DFT results

## Si2CN4 (Aea2), Re on Si's site
DD-RSH-CAM results
remark: the carriers may be the host's own; a charge may not be stable
lowest stable charge: -4 e

## InAl3As4 (P-43m), interstitial Cu, an ordered alloy
HSE06 results
remark: a lower state may be missing; a charge may not be stable; this method missed its lab check
lowest stable charge: -1 e

## Al7BN8 (Cm), Mn in an interstitial position (Mn_i), chemically ordered alloy
DD-RSH-CAM results
remark: a lower state may be missing; a further charge may be stable; the carriers may be the host's own; a charge may not be stable; this method missed its lab check
lowest stable charge: -3 e

## ordered In0.25Al0.75P (P-43m), W-on-In substitution (W_In), chemically ordered alloy
HSE06 results
lowest stable charge: -1 e

## HfSiO4 (I41/amd), interstitial Ni
HSE06 results
remark: a lower state may be missing; a further charge may be stable; the carriers may be the host's own; a charge may not be stable; this method missed its lab check
lowest stable charge: -4 e

## rhombohedral LaAlO3 (R-3c), Au on La's site
DD-RSH-CAM results
remark: a charge may not be stable
lowest stable charge: -4 e

## zincblende cadmium(II) telluride (F-43m), Re-on-Cd substitution (Re_Cd)
HSE06 results
remark: a further charge may be stable
lowest stable charge: 0.00 e

## ordered Hf0.5Zr0.5O2 (P-1), C in an interstitial position (C_i), chemically ordered alloy
HSE06 results
remark: a lower state may be missing; this method missed its lab check
lowest stable charge: -2 e

## orthorhombic Sb2Se3 (Pnma), interstitial Pd
r²SCAN+rVV10 with HSE06 band edges results
remark: a lower state may be missing; a further charge may be stable
lowest stable charge: -2 e

## luzonite Ga0.75Al0.25As, C in an interstitial position (C_i), chemically ordered alloy
DD-RSH-CAM results
remark: a lower state may be missing; a charge may not be stable; this method missed its lab check
lowest stable charge: -2 e

## 3C-gallium monophosphide, As in an interstitial position (As_i)
r²SCAN with HSE06 band edges results
remark: a lower state may be missing; a further charge may be stable; the guest may have taken a host atom's site
lowest stable charge: -1 e

## Zn2SnO4 (P4122), interstitial Cu
r²SCAN with HSE06 band edges results
remark: a lower state may be missing
lowest stable charge: 0.00 e

## alpha-gallia (R-3c), Pd in an interstitial position (Pd_i)
HSE06 results
remark: a further charge may be stable; a lower state may be missing; this method missed its lab check
lowest stable charge: 0.00 e

## monoclinic arsenic(III) selenide, Ar in an interstitial position (Ar_i)
DD-RSH-CAM results
remark: the carriers may be the host's own; a lower state may be missing; this method missed its lab check
lowest stable charge: -2 e

## ordered Ga0.25Al0.75P (P-43m), Cu-on-Ga substitution (Cu_Ga), chemically ordered alloy
HSE06 results
remark: this method missed its lab check
lowest stable charge: -2 e

## ordered In0.75Al0.25As (P-43m), Re-on-In substitution (Re_In), chemically ordered alloy
HSE06 results
lowest stable charge: 0.00 e

## 2H-molybdenum(IV) telluride (P63/mmc), Pd-on-Mo substitution (Pd_Mo)
r²SCAN+rVV10 with HSE06 band edges results
remark: a further charge may be stable
lowest stable charge: -1 e

## tetraboron carbide (B4C) (Cm), Pd in an interstitial position (Pd_i)
DD-RSH-CAM results
remark: a lower state may be missing; this method missed its lab check
lowest stable charge: -2 e

## ordered Mg0.5Zn0.5Se (P-4m2), P in an interstitial position (P_i), chemically ordered alloy
HSE06 results
remark: a lower state may be missing; this method missed its lab check
lowest stable charge: -1 e